At the rev-vdW-DF2//r2SCAN+rVV10 level, β-Si3N4(0001) with 6.0 NH2 and 6.0 NH per nm², after replacing 0.7 NH2 per nm² by Br (1.50 nm² cell) shows a shift of the vacuum level from the unmodified surface, relative to the potential deep in the slab of 0.32 eV.